Calculated properties

(10-10) hexagonal close-packed ruthenium surface, d_slab = 9.3 Å | LDA | density of states within about 0.2 eV of the Fermi energy 1.264 states/eV per atom
(100) alpha-tungsten trioxide surface (space group P4/ncc), d_slab = 13.2 Å | PBE (remark: doubtful: it includes the strain energy of another functional's geometry) | surface energy σ 0.84 J m-2